Simulation summary

Within r²SCAN, Zr6PtGe2 (P-62m) is found to have a real part of the relative permittivity at 633 nm of -2.6 and a dielectric loss factor ε″ at 633 nm wavelength of 22.
Y₆CuAg₅ (No. 71) was studied in r²SCAN, where its real part of the relative permittivity at 633 nm equals -3.5 and its dielectric loss factor ε″ at 633 nm wavelength equals 6.1.
SrBi2As2 (R-3m) was studied in r2SCAN+rVV10, where its real part of the relative permittivity at 633 nm equals 10 and its dielectric loss factor ε″ at 633 nm wavelength equals 11.
Within r²SCAN, Ca₃YIn₁₂ (No. 123) is found to have a real part of the relative permittivity at 633 nm of -27 and a dielectric loss factor ε″ at 633 nm wavelength of 18.
Within r2SCAN+rVV10, LiLaSb₂ (No. 129) is found to have a real part of the relative permittivity at 633 nm of 7.6 and a dielectric loss factor ε″ at 633 nm wavelength of 9.5.
Y₃Rh₄Si₄ (No. 71) was studied in r²SCAN, where its real part of the relative permittivity at 633 nm equals -5.8 and its dielectric loss factor ε″ at 633 nm wavelength equals 14.
Within r²SCAN, CeRhC₂ (No. 78) is found to have a real part of the relative permittivity at 633 nm of 13 and a dielectric loss factor ε″ at 633 nm wavelength of 18.
Within r²SCAN, IrCu₂Zn₅ (No. 139) is found to have a real part of the relative permittivity at 633 nm of -11 and a dielectric loss factor ε″ at 633 nm wavelength of 15.
Y2IrSe (R-3m) was studied in r²SCAN, where its real part of the relative permittivity at 633 nm equals 4.4 and its dielectric loss factor ε″ at 633 nm wavelength equals 15.
Within r²SCAN, Ti₂NiCu₃ (No. 70) is found to have a real part of the relative permittivity at 633 nm of 4.0 and a dielectric loss factor ε″ at 633 nm wavelength of 21.
Pt3AgB (Imm2) was studied in r²SCAN, where its real part of the relative permittivity at 633 nm equals -6.8 and its dielectric loss factor ε″ at 633 nm wavelength equals 19.
Within r²SCAN, ScIr₃Si₇ (No. 167) is found to have a real part of the relative permittivity at 633 nm of 18 and a dielectric loss factor ε″ at 633 nm wavelength of 14.
Within r²SCAN, Sc6GeTe5 (C2/m) is found to have a real part of the relative permittivity at 633 nm of 6.8 and a dielectric loss factor ε″ at 633 nm wavelength of 5.7.
La6Mg23Ge (Fm-3m) was studied in r²SCAN, where its real part of the relative permittivity at 633 nm equals -14 and its dielectric loss factor ε″ at 633 nm wavelength equals 22.
Within r²SCAN, Ba2CuGeSi2 (Fmmm) is found to have a real part of the relative permittivity at 633 nm of 9.2 and a dielectric loss factor ε″ at 633 nm wavelength of 12.
Within r²SCAN, Zr₆ZnAl (No. 123) is found to have a real part of the relative permittivity at 633 nm of -3.4 and a dielectric loss factor ε″ at 633 nm wavelength of 23.
Within r²SCAN, TaMnRuSi (No. 216) is found to have a real part of the relative permittivity at 633 nm of 37 and a dielectric loss factor ε″ at 633 nm wavelength of 15.
Ta₄Nb₄Ru (No. 139) was studied in r²SCAN, where its real part of the relative permittivity at 633 nm equals 0.39 and its dielectric loss factor ε″ at 633 nm wavelength equals 26.
Sr₂Pd₄Ga₃Bi (No. 115) was studied in r²SCAN, where its real part of the relative permittivity at 633 nm equals -13 and its dielectric loss factor ε″ at 633 nm wavelength equals 11.
Within r²SCAN, La₂NiPt₃Ga₄ (No. 115) is found to have a real part of the relative permittivity at 633 nm of -4.4 and a dielectric loss factor ε″ at 633 nm wavelength of 15.
Within r2SCAN+rVV10, In₂TaF₈ (No. 2) is found to have a real part of the relative permittivity at 633 nm of 2.3 and a dielectric loss factor ε″ at 633 nm wavelength of 0.43.
Within r2SCAN+rVV10, Ni₂SbSe₂ (No. 194) is found to have a real part of the relative permittivity at 633 nm of 3.3 and a dielectric loss factor ε″ at 633 nm wavelength of 20.
Within r²SCAN, LiCa₂Pd₃ (No. 166) is found to have a real part of the relative permittivity at 633 nm of -3.3 and a dielectric loss factor ε″ at 633 nm wavelength of 12.
Within r²SCAN, Ag₃Ga₂Sn (No. 63) is found to have a real part of the relative permittivity at 633 nm of -24 and a dielectric loss factor ε″ at 633 nm wavelength of 21.